Calculated properties

crystal & space group & theory & remark & density of states within about 0.2 eV of the Fermi level [states/eV per atom] \\
\hline
ZrTiV2N4 & P2/m & r²SCAN & doubtful & 0.519 \\